Computed values

compound & system & method & remark & Eth (thermochemical, 0 K) [eV] \\
\hline
the gas-phase dissociative electron attachment e⁻ + TaCl4(StBu) → TaCl3(StBu)⁻ + Cl & - & ωB97M-V//ωB97X-D3(BJ) & not checked against measurements & 1.74 \\
gas-phase dissociative electron attachment e⁻ + (SiMeCl2)2 → CH3SiCl2SiCl2⁻ + CH3 & parent molecule: 1,1,2,2-tetrachloro-1,2-dimethyldisilane & CCSD(T)//ωB97X-D3(BJ) & not checked against measurements & 0.96 \\
gas-phase ion-pair formation e⁻ + GeH2Et → GeH2⁻ + C2H5⁺ + e⁻ & - & r²SCAN-D4//ωB97X-D3(BJ) & not checked against measurements & 9.00 \\
gas-phase DI channel e⁻ + TiF3 → 2e⁻ + TiF2⁺ + F & - & PBE0-D3(BJ)//ωB97X-D3(BJ) & not checked against measurements & 14.10 \\
gas-phase dissociative ionization e⁻ + HfH(NMe2)3 → HfH(NMe2)2⁺ + NMe2 + 2 e⁻ & - & ωB97M-V//ωB97X-D3(BJ) & not checked against measurements & 10.04 \\
gas-phase dissociative ionization e⁻ + Si(CH2Ph)(OMe)3 → Si(OMe)3 + CH2Ph⁺ + 2 e⁻ & - & B2GP-PLYP-D3(BJ)//ωB97X-D3(BJ) & not checked against measurements & 10.73 \\
gas-phase dissociative electron attachment e⁻ + Ir(C5Me5) → Ir⁻ + C5Me5 & - & ωB97M-V//ωB97X-D3(BJ) & not checked against measurements; a ground state's spin is unsure & 1.58 \\
the gas-phase dissociative electron attachment e⁻ + GaH(NEtMe) → GaH + NEtMe⁻ & - & ωB97M-V//ωB97X-D3(BJ) & not checked against measurements & 0.94 \\